Computed values

Within DFT (r2SCAN), V5Se4S4 (C2/m) is found to have a nearest neighbours (V–S) of 2.39 Å and a nearest neighbours (V–Se) of 2.41 Å.
CaAl2TiO6 (C2/c) was studied in DFT (r2SCAN), where its calculated band gap equals 4.29 eV.